First-principles data

According to PBEsol ΔSCF on r²SCAN+rVV10 geometries, a P atom (bonded to 3 H, and to Si of the surface) of intact adsorbed PH3 on clean Si(100)-p(2×2) surface with asymmetric dimers (0.85 nm⁻² coverage) (remark: not checked against measurements) has a core-level P 2p3/2 binding-energy shift (relative to P bonded to 3 H in gaseous PH3) of -0.29 eV.

According to RPBE ΔSCF on r²SCAN+rVV10 geometries, a P atom (bonded to 3 H, and to Ti of the surface) of intact adsorbed PH3 on clean C54-TiSi2(001) (0.64 nm⁻² coverage) (remark: not checked against measurements; the thin slab distorts; the surface is metastable, as it has a lower form; at best metastable, as a reacted form is lower) has a core-level P 2p3/2 binding-energy shift (relative to P bonded to 3 H in gaseous PH3, after adding the adsorbate-free surface's work function) of -2.33 eV.

At the HSE06 ΔSCF on r²SCAN+rVV10 geometries level, a P atom (bonded to 3 H, and to Si of the surface) of intact adsorbed PH3 on clean β-Si3N4(0001) slab (0.67 nm⁻² coverage) (remark: not checked against measurements; the surface is metastable, as it has a lower form; at best metastable, as a reacted form is lower) shows a core-level P 2p3/2 binding-energy shift (relative to P bonded to 3 H in gaseous PH3) of 0.60 eV.

According to PBEsol ΔSCF on r²SCAN+rVV10 geometries, a P atom (bonded to 3 Ru of the surface) of reacted PCl3 (split into P (on Ru) and 3 × Cl (on Ru)) on clean Ru(0001) surface (0.99 nm⁻² coverage) (remark: not checked against measurements; other products may be lower) has a core-level P 2p3/2 binding-energy shift (relative to P bonded to 3 Cl in gaseous PCl3, after adding the adsorbate-free surface's work function) of -6.17 eV.